Calculated properties

Q: What does harmonic transition-state theory on optB88-vdW//rev-vdW-DF2 give for the reaction Ir(MeCp)(chd)* → Ir(cyclo[C(CH2)CHCHCHCH])(chd)* + H* on Ir(111) precovered with 5.0 O per nm² (1.61 nm² cell, chd: 1,3-cyclohexadiene) (remark: the same calculation in rev-vdW-DF2 missed its lab check on clean surfaces' barriers; may be too fast, as any rise to the separated fragments isn't counted)?
A: The log10 of the forward rate constant in s⁻¹ (200 °C) is 3.9, the log10 of the forward rate constant in s⁻¹ (300 °C) is 5.5 and the log10 of the forward rate constant in s⁻¹ (400 °C) is 6.6.

Q: What does r2SCAN with semicore states give for an O atom (bonded to 3 In and 1 Zn at 2.09 to 2.16 Å) in a-InGaZnO (In:Ga:Zn = 3:1:2) (defect-free, quenched sample 7) (remark: such values missed their lab check; a learned potential made the glass)?
A: The quadrupole coupling C_Q of ¹⁷O is 3.01 MHz.

Task: estimate the r2SCAN ΔSCF result for an In atom (neighbours O at 2.05, 2.12, 2.14 and 2.26 Å; H at 1.85 Å; nearest metal Zn at 3.09 Å; 1.85 Å from the defect) at an O vacancy holding one H (charge -1; as H on metal; the missing O was bonded to 2 In and 1 Ga; nearest metals Ga at 1.9 Å, In at 2.0 Å, In at 2.2 Å, Zn at 3.3 Å and Zn at 3.4 Å) in amorphous InGaZnO4 of low density (4.75 g/cm³) (remark: not checked against measurements; a learned potential made the glass; the structure isn't a minimum in HSE06; metals trap two of the electrons, and in HSE06 such forms are almost never as stable as charge +1; without the cell's charged background, about 0.2 eV higher per unit of positive charge).
Answer: core-level In 3d binding-energy shift (relative to its element's mean in the defect-free film) 0.29 eV

Task: estimate the DD-RSH-CAM result for the point defect Ptᵢ in AlN (aluminum nitride) (remark: a lower state may be missing; this method missed its lab check on levels).
Answer: zero phonon line (electron capture at charge +1) 4.01 eV, relaxation energy (electron capture at charge +1) 1.12 eV, mean phonon energy (electron capture at charge +1) 67 meV, classical barrier to nonradiative capture (electron capture at charge +1) 1.86 eV, emission peak if radiative (electron capture at charge +1) 2.89 eV and emission width at 300 K (electron capture at charge +1) 0.70 eV

Task: estimate the r2SCAN ΔSCF on r2SCAN+rVV10 geometries result for a C atom (in C3H9OSi; bonded to 3 H and O) of the adsorbed product of the step O-H* + SiMe3(OMe) → O-SiMe2(OMe)* + CH4 on amorphous SiO₂ with 4.1 OH groups/nm² (coverage 0.69 per nm²) (remark: its lab check passed, but had no case like this; one small patch, and a learned potential made the glass; the surface is metastable, as it has a lower form; the product may have lower forms).
Answer: core-level C 1s binding energy (from the vacuum level of the adsorbate-free surface, calibrated to one measured line) 292.20 eV

Task: estimate the r2SCAN meta-GGA result for the CsCl-type RhAl(110) / about 10 Å of melt-quenched TiN / CsCl-type RhAl(110) junction (the lowest in energy of 3 small samples, listed from the bottom up, close-packed rows parallel) (remark: a learned potential made the glass).
Answer: net Bader charge per area of the lower RhAl -0.6 e/nm², net Bader charge per area of the TiN 3.6 e/nm² and net Bader charge per area of the upper RhAl -3.0 e/nm²

Task: estimate the r2SCAN meta-GGA result for the Y-Mg-Cu compound YMg₄Cu (Cmmm, orthorhombic) (axes c < a < b).
Answer: lattice constant a 13.506 Å, lattice constant b 20.224 Å and lattice constant c 3.872 Å

Task: estimate the PBEsol ΔSCF on r2SCAN+rVV10 geometries result for a surface Hf atom (bonded to 6 O, and to O of the adsorbate; 1.6 Å below the adsorbate-free surface's top heavy atom; one of 2 alike) beside the adsorbed product of the step O-H* + Hf(OMe)4 → O-Hf(OMe)3* + MeOH on hydroxylated monoclinic HfO2(-111), with 2.3 terminal OH and 2.3 bridging OH per nm² (coverage 0.76 per nm²) (remark: its lab check passed, but had no case like this; its calibration, in a metal, may not carry over; the product may have lower forms; less sure for a transition metal in a compound).
Answer: core-level Hf 4f7/2 binding energy (from the vacuum level of the adsorbate-free surface, calibrated to one measured line) 21.13 eV